Computed values

Tl2Ag2USe4 in No. 12
functional: r²SCAN+rVV10
calculated band gap: 0.8 eV

CuIrS2 in No. 10
functional: r²SCAN shifted to the HSE06 gap
refractive index at long wavelengths: 3.55
electronic permittivity: 12.6
refractive index at 589 nm: 4.04
birefringence at long wavelengths: 0.448
birefringence at 589 nm: 0.408
onset of direct absorption at 1 per μm: 1.30 eV

ZrNiRhIr in No. 47
functional: r2SCAN
colour CIELAB (L*): 79
colour CIELAB (a*): -2
colour CIELAB (b*): -5
colour CIELAB (C*): 6

ScHfRh4Si2 in Amm2
functional: r2SCAN
interband ε2 (0.5 eV): 33
interband ε2 (0.75 eV): 14
interband ε2 (1 eV): 10
interband ε2 (1.25 eV): 15
interband ε2 (1.5 eV): 17
interband ε2 (2 eV): 20

AgAu3 in No. 139
functional: r2SCAN
mean Bader charge (Ag): 0.30 e
mean Bader charge (Au): -0.10 e

Ba2La2ZnW2O12 in No. 148
functional: r2SCAN
bulk over shear modulus: 2.14
longitudinal sound speed: 4.93 km/s
transverse sound speed: 2.64 km/s
mean sound speed: 2.95 km/s
Debye temperature: 369 K
minimum lattice thermal conductivity: 1.0 W/(m K)

Sr2LaZn9 in R-3m
functional: r2SCAN
interband ε2 (3 eV): 8.2
interband ε2 (5 eV): 5.7

Mg3CuAu4 in No. 123
functional: r2SCAN
formation energy: -0.5 eV per atom

RbCuBr3 in I4/mmm
functional: r²SCAN+U+rVV10
absorption of a small sphere in water (400 to 700 nm): 19 μm²/μm³
absorption of a small sphere in water (700 to 1350 nm): 22 μm²/μm³

CrGe2F6 in No. 15
functional: r²SCAN+U+rVV10
hole mass (at 2° from a): 30 m_e

Ba5Re3O15(NO3) in No. 185
functional: HSE06
calculated band gap: 4.0 eV

Y2NpPuO8 in No. 47
functional: r2SCAN
net magnetic moment: 0.4 μB per atom

TaV2Sn in P4/mmm
functional: r2SCAN
interband ε2 (3 eV): 17
interband ε2 (5 eV): 9.4

Tl2ReCl4F2 in No. 12
functional: r²SCAN+rVV10
net magnetic moment: 0.0 μB per atom

V3O4F2 in P-1
functional: r²SCAN+U
nearest neighbours (V–O): 1.75 Å
nearest neighbours (V–F): 2.00 Å

La8Bi5Sb in No. 82
functional: r²SCAN+rVV10
resistivity times mean free path along worst axis: 60.4 ×10⁻¹⁶ Ω m²
spin polarisation of current: 11 %

C18H6F18N2 in No. 2
functional: r²SCAN+rVV10
energy above hull: 229 meV/atom
cohesive energy: 4.99 eV/atom
density: 2.16 g/cm³

Ba(AsF6)F in No. 2
functional: r2SCAN
mean electron effective mass: 1.00 electron masses

BaAu2InS4 in No. 23
functional: r²SCAN+rVV10
absorption of a small sphere in water (400 to 700 nm): 5.8 μm²/μm³
absorption of a small sphere in water (700 to 1350 nm): 7.7 μm²/μm³

BaPr2NiO5 in Immm
functional: r²SCAN+U
remark: 4f levels left out; 4f moments left out
gap slope with pressure: -35.9 meV/GPa
calculated gap slope with log volume: 4.58 eV
calculated least direct gap slope with log volume: 4.51 eV
log moment slope with log volume: 0.04
hydrostatic bulk modulus: 127 GPa

Gd2GeAt2 in No. 164
functional: r²SCAN+rVV10
mean Bader basin volume (Gd): 19.3 Å³
mean Bader basin volume (Ge): 35.5 Å³
mean Bader basin volume (At): 49.7 Å³

La2Pd3GeSi4 in No. 115
functional: r2SCAN
mean Bader charge (La): 1.55 e
mean Bader charge (Pd): -1.06 e
mean Bader charge (Ge): -0.38 e
mean Bader charge (Si): 0.11 e

LiMnOTe in No. 51
functional: r2SCAN
formation energy: -1.4 eV per atom

Yb3Zn11 in Immm
functional: r2SCAN
width of hyperbolic range: 0.00 eV
mean interband ε2 from 800 to 2500 nm: 57